First-principles data

crystal & symmetry & experiment & functional & computed Eg [eV] \\
\hline
SrPbTi2O6 & I4mm, no. 107 & Pb0.5Sr0.5TiO3 (alloy): optical gap 3.55 eV (film) & HSE03 & 2.96 \\